Computed values

AlSc (No. 221), iron impurity atoms dissolved, chemical potentials bounded by the elemental phases or spontaneous vacancy formation, competing compounds not considered | RPBE on r2SCAN geometries (remark: the same calculation in r2SCAN missed its lab check; this route is in doubt) | Q (V_Al mechanism, equilibrium, Sc-rich, from the most stable site) 2.82 eV | Q (V_Al mechanism, equilibrium, Al-rich, from the most stable site) 3.78 eV
PtAl$_2$ (platinum dialuminide) (No. 225), tantalum impurity atoms dissolved, chemical potentials bounded by the elemental phases or spontaneous vacancy formation, competing compounds not considered | optB86b-vdW on r2SCAN geometries (remark: the same calculation in r2SCAN missed its lab check) | Q (V_Al mechanism, equilibrium, Pt-rich, from the most stable site) 2.22 eV | Q (V_Al mechanism, equilibrium, Al-rich, from the most stable site) 3.54 eV
NbAl$_3$ (niobium trialuminide) (No. 139), silver impurity atoms dissolved, chemical potentials bounded by the elemental phases or spontaneous vacancy formation, competing compounds not considered | r2SCAN (remark: this method missed its lab check) | Q (V_Al mechanism, equilibrium, Nb-rich, from the most stable site) 3.45 eV | Q (V_Al mechanism, equilibrium, Al-rich, from the most stable site) 4.45 eV